First-principles data

Task: estimate the HSE06 result for an O atom (bonded to 4 Hf at 2.11 to 2.33 Å; 1.9 Å into the amorphous HfO2 from the SiO2/HfO2 interface nearest the channel's upper face) in a stack of HfO$_2$/SiO$_2$ on (001) Si$_{0.5}$Ge$_{0.5}$ coherently strained to silicon (remark: one small model of the interface; the alloy is an ordered stand-in).
Answer: ground-state IAO charge of O -0.81 e

Q: What does HSE06 give for an O atom (bonded to 1 Si at 1.66 Å and 2 Hf at 2.01 to 2.36 Å; 5.2 Å from the defect's centre; 1.1 Å into the amorphous HfO2 from the interface) at an O vacancy with added H (charge +3; 0.9 Å into the amorphous HfO2 from the interface) in a stack of amorphous HfO2 on amorphous SiO2 (remark: one small model of the interface; includes a wider rearrangement of the stack; atoms move off their sites; the passivant doesn't stay bonded at the defect)?
A: The ground-state IAO charge of O is -0.82 e.

Task: estimate the HSE06 result for an O atom (bonded to 2 Zn at 1.97 to 2.04 Å, 1 Hf at 2.09 Å and 1 In at 2.17 Å; 2.1 Å from the defect's centre; 1.2 Å into the amorphous In3GaZn2O8 from the interface) at an O vacancy with added NH (charge +6; 0.7 Å into the amorphous In3GaZn2O8 from the interface) in a stack of amorphous HfO2 on amorphous In3GaZn2O8 (remark: one small model of the interface; includes a wider rearrangement of the stack; atoms move off their sites; the passivant doesn't stay bonded at the defect; a lower structure may be missing).
Answer: ground-state IAO charge of O -1.07 e

Task: estimate the HSE06 result for an O atom (bonded to 1 H at 0.97 Å, 1 Zn at 2.12 Å and 2 In at 2.16 to 2.26 Å; bonded to the added H; 2.1 Å into the amorphous InGaZnO4 from the interface) at a Ga vacancy with added 2 H (charge +1; 2.1 Å into the amorphous InGaZnO4 from the interface) in a stack of a-SiO$_2$ on a-InGaZnO$_4$ (remark: one small model of the interface; includes a wider rearrangement of the stack; an unsure alignment; atoms move off their sites).
Answer: ground-state IAO charge of O -0.84 e

Task: estimate the HSE06 result for an O atom (bonded to 1 Si at 1.63 Å and 1 Hf at 1.91 Å with an angle of 163°; 5.1 Å from the defect's centre; at the SiO2/HfO2 interface nearest the channel's lower face) at interstitial H (charge -1; 0.6 Å into the amorphous SiO2 from the SiO2/HfO2 interface nearest the channel's lower face) in a stack of HfO$_2$/SiO$_2$/(110) Si heterostructure (remark: one small model of the interface).
Answer: ground-state IAO charge of O -0.80 e

Task: estimate the HSE06 result for an added O atom (bonded to 1 H at 0.96 Å and 1 Si at 1.67 Å with an angle of 114°; 0.1 Å into the amorphous SiO2 from the Si0.75Ge0.25/SiO2 interface at the channel's upper face) at an O vacancy with added H and OH (charge 0; 0.2 Å into the amorphous SiO2 from the Si0.75Ge0.25/SiO2 interface at the channel's upper face) in a stack of HfO$_2$/SiO$_2$ on (001) Si$_{0.75}$Ge$_{0.25}$ coherently strained to silicon (remark: one small model of the interface; the alloy is an ordered stand-in).
Answer: ground-state IAO charge of O -0.83 e

Task: estimate the HSE06 on HSE06+D3(BJ) geometries result for an O atom (bonded to 3 Hf at 2.08 to 2.21 Å; 3.9 Å from the defect's centre; 2.8 Å into the amorphous HfO2 from the interface) at an O vacancy (charge 0; 1.5 Å into the amorphous HfO2 from the interface) in a stack of a-HfO$_2$/1L-WSe$_2$ heterostructure (remark: one small model of the interface).
Answer: ground-state IAO charge of O -0.83 e

Q: What does HSE06 give for an O atom (bonded to 1 H at 1.03 Å and 3 In at 2.15 to 2.22 Å; bonded to the added H; 5.0 Å into the amorphous In2O3 from the interface) at N on O's site with added H (charge +6; 4.6 Å into the amorphous In2O3 from the interface) in a stack of a-HfO$_2$ on a-In$_2$O$_3$ (remark: one small model of the interface; includes a wider rearrangement of the stack; an unsure alignment; atoms move off their sites)?
A: The ground-state IAO charge of O is -0.75 e.

Q: What does HSE06 give for an O atom (bonded to 2 Ga at 1.81 to 1.86 Å and 1 Zn at 1.96 Å; 4.5 Å from the defect's centre; 2.3 Å into the amorphous In3GaZn2O8 from the interface) at an O vacancy with added NH (charge 0; 1.1 Å into the amorphous In3GaZn2O8 from the interface) in a stack of a-Al$_2$O$_3$ on a-In$_3$GaZn$_2$O$_8$ (remark: one small model of the interface)?
A: The ground-state IAO charge of O is -0.90 e.

Q: What does HSE06 on HSE06+D3(BJ) geometries give for an O atom (bonded to 2 Al at 1.71 to 1.75 Å with an angle of 132°; 0.0 Å from the defect's centre; 1.3 Å into the amorphous Al2O3 from the interface) at an O dangling bond (backed by two Al) (charge -1; 1.3 Å into the amorphous Al2O3 from the interface) in a stack of a-Al$_2$O$_3$/1L-WSe$_2$ heterostructure (remark: one small model of the interface)?
A: The ground-state IAO charge of O is -0.96 e.